Within r2SCAN, the (10-10) surface of Cr2GaN (P63/mmc) (ending in Ga over 2 Cr) is found to have a moment within spheres of topmost atoms (Cr) of 2.38 μB. Interstitial Rh in Rh2O3 (Pbcn) (in the growth that favours it most) was studied in r2SCAN with HSE06 band edges (remark: further charges may be stable), where its formation energy with Fermi level in mid gap equals 6.05 eV.